Simulation summary

crystal, space group, system, method, result
TaNbCo₃Ga, P6̄m2, uniaxial [0001] strain of -1.6%, DFT-PBE, unit-cell edge length a 4.931 Å; cell length c 7.549 Å; D_calc 10.87 g/cm^3; mean nearest-neighbor separation 2.487 Å; min. Ga–1NN distance 2.398 Å; distance from Ga to its farthest first-shell neighbor 2.400 Å
ordered PbS₀.₂₅Se₀.₇₅, Pmm2, initial symmetry Pmm2, r²SCAN+rVV10, unit-cell edge length a 4.309 Å; unit-cell edge length b 12.22 Å; cell length c 4.318 Å; D_calc 8.015 g/cm^3; mean nearest-neighbor separation 3.002 Å; shortest interatomic distance involving Pb 2.946 Å